DFT results

Calculations on a substitutional Fe impurity (Fe_Ge) in diamond-cubic germanium in No. 227 (total magnetic moment 5 μB for q = -1 and 4 μB for q = -2) with hybrid DFT (HSE06) (remark: such energies were too low in their lab check) yield a vertical emission energy if radiative (electron capture at charge -1) of 0.26 eV, a vertical photoionization energy (electron release from charge -2) of 0.34 eV, a vertical emission energy if radiative (hole capture at charge -2) of 0.46 eV and a vertical photoionization energy (hole release from charge -1) of 0.53 eV.

Calculations on a Ga atom (bonded to 5 O at 1.89 to 1.99 Å) in a-InGaZnO4 (cooling rate 270 K/ps) (pristine, quenched model 6) with HSE06 on r2SCAN geometries (remark: such values missed their lab check; a learned potential made the glass; the sign means little, as η is near 1) yield a quadrupole coupling C_Q of ⁷¹Ga of -11.6 MHz.